Crystal	Space group	System	Method	Result
MgCd5S6	R3	neutral F interstitial, 24-atom cell	HSE06 hybrid DFT	calculated widest band gap in the vicinity of the Fermi level 2.525 eV; calculated energy gap between occupied and unoccupied states 0.000 eV
Rh3 Sn4	P-1	-	HSE06 hybrid DFT	calculated E_gap 0.0 eV